Simulation summary

DFT-r2SCAN run on rock-salt YTe [Fm-3m] (remark: without LO-TO splitting) finished: highest Γ-point phonon frequency = 169 cm-1
PET-OMat-S+D3(BJ) (machine-learned potential) run on C7H12Cl6N6O6 [C2], at 3 GPa (remark: without LO-TO splitting) finished: highest Γ-point phonon frequency = 3651 cm-1
BLYP run on CdSSbTl [#160] (remark: without LO-TO splitting) finished: highest Γ-point phonon frequency = 204 cm-1
DFT-PBEsol run on Ge3Hf3NiPt2 [#156] (remark: without LO-TO splitting) finished: highest Γ-point phonon frequency = 258 cm-1
MACE-MPA-0 (machine-learned potential) run on SrCu3Ge4O12 [Im-3] (remark: without LO-TO splitting) finished: highest Γ-point phonon frequency = 584 cm-1
PET-OMat-S (machine-learned potential) run on Ni2GeSi [P4/nmm] (remark: without LO-TO splitting) finished: highest Γ-point phonon frequency = 406 cm-1
vdW-DF-cx run on Ca6SO2I6 [P-31m] (remark: without LO-TO splitting) finished: highest Γ-point phonon frequency = 319 cm-1
MACE-MPA-0 (machine-learned potential) run on CdCu2SSnTe3 [#8] (remark: without LO-TO splitting) finished: highest Γ-point phonon frequency = 265 cm-1
DFT-r2SCAN run on As2O6U [#164] (remark: without LO-TO splitting) finished: highest Γ-point phonon frequency = 685 cm-1
r²SCAN+D3(BJ) run on HfSe2Te2Zr [#12] (remark: without LO-TO splitting) finished: highest Γ-point phonon frequency = 228 cm-1
PET-OMat-S (machine-learned potential) run on RhNiAl [P3m1] (remark: without LO-TO splitting) finished: highest Γ-point phonon frequency = 398 cm-1
rigid-ion Morse (force field) run on Ca2MgO3 [#164] (remark: without LO-TO splitting) finished: highest Γ-point phonon frequency = 626 cm-1